DFT results

tetragonal magnesium cobalt hydride
functional: r2SCAN meta-GGA
cell volume per atom: 8.0 Å³/atom